First-principles data

Ti2CuAg3 (P-6m2), under biaxial strain of -1.5% in the (11-20) plane by r2SCAN meta-GGA → lowest Γ-point phonon frequency excluding acoustic modes (imaginary reported as negative) 35.43 cm^-1
Al2In2N2PAs (Pmm2) by DFT-LDA → density of states N(E) averaged over approximately EF ± 0.4 eV 0.158 states/eV per atom, highest Γ-point phonon frequency of the simulation cell 591.7 cm^-1
Ge2BO3Br (P321) by PET-OMAD-S (machine-learned potential) → elastic stiffness constant C44 15.61 GPa, Hill-averaged Poisson ratio 0.306, longitudinal sound velocity vl (polycrystalline) 4.114 km s⁻¹, transverse sound velocity vt of the polycrystalline aggregate 2.176 km s⁻¹, Debye temperature from elastic constants 284.8 K
Ta4C2SiGe (P-6m2) by TM → volume 13.8 Å³/atom
Z-phase NbCrN, uniaxial [001] strain of -1% by HSE06 hybrid DFT → lowest Γ-point phonon frequency excluding acoustic modes (imaginary reported as negative) 147.3 cm^-1
YSc2GaC (P4/mmm) by vdW-DF2 → density of states N(E) averaged over approximately EF ± 0.2 eV 0.241 states/eV per atom
Hf8Rh2AgAu (I4/mmm), under biaxial strain of -2% in the (110) plane by PET-MAD-S 1.6 (machine-learned potential) → lowest Γ-point phonon frequency excluding acoustic modes (imaginary reported as negative) 45.42 cm^-1
MgCoNi2C (P4/mmm) by AM05 → volume 10.6 Å³/atom